Simulation summary

methylated amorphous SiO₂ with 2.8 × 10¹⁴ Si-CH₃/cm² and 1.4 × 10¹⁴ OH/cm² (SiOCH model), reaction AsH3 → AsH2* + H* (with the H going to the surface's O, opening one of the surface's Si-O bonds), cell footprint 1.45 nm², gas pressure set to 10 Pa by transition-state theory on HSE06-D3(BJ)//r2SCAN+rVV10 (remark: r2SCAN+rVV10 missed its lab check on sticking probabilities; a lower path may exist; one patch of a glass that a learned potential made; the product can fall back, so it assumes a further step that takes 1 s; the slab may have a lower form; with estimated vibrations) → log10 of the net rate per site in s⁻¹, ignoring competing reactions (150 °C) -27.8, log10 of the net rate per site in s⁻¹, ignoring competing reactions (250 °C) -25.0, log10 of the net rate per site in s⁻¹, ignoring competing reactions (350 °C) -23.1, log10 of the net rate per site in s⁻¹, ignoring competing reactions (450 °C) -21.8